DFT results

Formula, Space group, Theory, Remark, Energy per atom referenced to the P4/mmm structure [meV atom⁻¹]
Sr2SeTe, R-3m, DFT-r2SCAN, -, -25.50
Ta3In, Cmmm, RPA@r2SCAN, -, 45.76
SrCaTe2, R-3m, DFT (LDA), doubtful: it includes the strain energy of another functional's geometry, -16.55
InAu2Pd, "Fm-3m, No. 225", LDA (VWN), doubtful: it includes the strain energy of another functional's geometry, 68.94
GaTi, "Cmcm, No. 63", RPA@r2SCAN, -, 26.87
InNb3, "Cmmm, No. 65", DFT-HSE06, doubtful: it includes the strain energy of another functional's geometry, 84.98
HfScN2, "P6_3/mmc, No. 194", vdW-DF-cx, doubtful: it includes the strain energy of another functional's geometry, 84.85
RuNb3, "Fm-3m, No. 225", RPA@r2SCAN, -, 16.44
ordered Mg0.5Zn0.5O, "P3m1, No. 156", DFT-PBEsol, -, 5.01
TaRh, P2/m, PET-MAD-S 1.6 (machine-learned potential), -, 16.17